Calculated properties

Cl2 adsorbed on Si(111), with one CH3 on each top Si atom, coverage 0.87 per nm², intact | r2SCAN+rVV10 (remark: not checked against measurements; the gap nearly closes, so it's sensitive to the cell and method) | electronic adsorption energy ΔE_ads, exothermic negative: -0.20 eV
iridium in Fm-3m, cubic, freestanding (111) thin film (t = 1.33 nm), number of atomic layers N = 6 | RPBE on rescaled r2SCAN geometries | electronic density of states at the Fermi energy, N(EF): 1.21 states/(eV atom)
shorted GaN thin-film capacitor (wurtzite structure, (0001) orientation) with ZrB2(0001) electrodes terminated by boron, single-domain film of 8 cation layers, abrupt interfaces, AlB2-type ZrB2 coherently strained to the film | LDA on r2SCAN+rVV10 geometries (remark: not checked against measurements; sensitive to the k-mesh; a band edge is near the Fermi level in r2SCAN+rVV10, so carriers may spill into the film) | Ez in the film (+z along the out-of-plane polarization): 6.7 MV/cm
unmodified HfO2(-111) in the monoclinic phase, ordered monolayer of the thiol C6HF5S (R-SH → RS* + H*, R = pentafluorophenyl, H* on a surface anion), Γ = 3.44 molecules nm⁻², 3/cell | rev-vdW-DF2 (remark: not checked against measurements) | energy of reaction per attached molecule starting from the unfunctionalised substrate and the gas (negative if downhill): -1.59 eV | grafting energy per unit area from the vapour onto the ungrafted surface (negative = favourable): -5.5 eV/nm²
attack of water that breaks the Ge–Ge bond of the SiGe cluster model GeH(SiH3)2-GeH3 in the aqueous phase, adduct-free direct route in pure H₂O, 3 explicit waters in addition to the reactants | ωB97M-V/SMD//B3LYP-D4 (remark: this method missed its lab check; ωB97M-V's barriers for Ge and SiGe are far above those from measured etch rates) | Δ‡G at 25 °C (greatest increase from the reactants or any preceding local minimum): 187.6 kJ mol⁻¹ | log10 of the Eyring rate constant per bond (s⁻¹) in pure water at 25 °C: -20.1
outward diffusion of B at the Mo(110) surface, 1.8 B atoms/nm², from its most stable site 2.15 to 4.3 Å deep to that up to 2.15 Å deep | rev-vdW-DF2 (remark: not checked against measurements) | ZPE-uncorrected overall barrier: 0.92 eV | ZPE(TS) − ZPE(IS): -0.07 eV | preexponential factor A at 300 °C: 1.7e+13 s⁻¹
clean (110) surface of tungsten, reaction [C2H3O2]* + Ru(EtCp)2 → EtCp* + [C2H3O2]Ru(EtCp)* (Ru(EtCp)2 = bis(ethylcyclopentadienyl)ruthenium) at a full inhibitor layer of acetic acid (bound by AcOH → C2H3O2* + ½ H2; 7.4 per nm²), less one molecule per cell,, at a gas pressure of 10 Pa, in a 1.48 nm² simulation cell | transition-state theory on optB88-vdW//r2SCAN+rVV10 (remark: not checked against measurements; from a constrained structure, not a true saddle; with estimated vibrations) | log10 of the surface reaction rate constant relative to the adsorbed state, k in s⁻¹, T = 250 °C: -51.3
initially unpassivated ruthenium (0001) surface with nitrogen adsorbed to an areal density of 5.3 atoms/nm², removal of one surface atom as Ru(g), 0.76 nm² slab cell | RPBE//r2SCAN+rVV10 (remark: not checked against measurements; an upper bound) | E_rem, lowest value among the sites found, any ligands sourced from the surface: 7.50 eV
a shorted capacitor of tetragonal (P4mm) KNbO3 (001) between VO2-ended SrVO3(001) electrodes, 17 cation planes thick, ending in KO, cubic perovskite SrVO3 strained to fit the film, abrupt single-domain model | r2SCAN+rVV10 (remark: not checked against measurements; carriers spilled into the film in r2SCAN+rVV10, so barriers and fields reflect a pinned band edge, not the interface) | Pz(film center)/Pz(bulk): 94 %
rhombohedral yttrium oxyfluoride, P interstitial, dopant-favourable growth limit, μ_P − μ_P(elemental) = 0 eV | r2SCAN with HSE06 band edges (remark: a lower state may be missing; not checked against measurements) | formation energy at the VBM for charge state +2: -1.21 eV | formation energy at the VBM for charge state +1: 2.02 eV | formation energy at the VBM for charge state 0: 6.65 eV | formation energy at the VBM for charge state -1: 9.93 eV | formation energy at the VBM for charge state -2: 15.02 eV | formation energy at the VBM for charge state -3: 19.24 eV
wurtzite gallium nitride, Ni interstitial, total magnetic moment 2 μB for q = +2 and 1 μB for q = +1 | HSE06 (remark: such values missed their lab check) | Franck–Condon shift dFC in charge state +2, from the geometry of charge state +1: 0.99 eV | Huang–Rhys factor on the q = +2 potential energy surface, starting from the q = +1 structure: 41 | effective vibrational energy ħΩ of the charge +2 state along the +2/+1 configuration coordinate: 22 meV | Franck–Condon shift dFC in charge state +1, from the geometry of charge state +2: 0.87 eV | Huang–Rhys factor on the q = +1 potential energy surface, starting from the q = +2 structure: 41 | effective vibrational energy ħΩ of the charge +1 state along the +2/+1 configuration coordinate: 18 meV
(01-12) InF3 surface, reaction In(hfac)2* + F* → In vacancy + InF(hfac)2(g) at a top In atom (originally bonded to 6 F), 1.17 nm² slab cell | ωB97M-V//r2SCAN+rVV10 (remark: not checked against measurements; a state may be metastable; crowded by its periodic images) | energy to desorb the etch product: 3.58 eV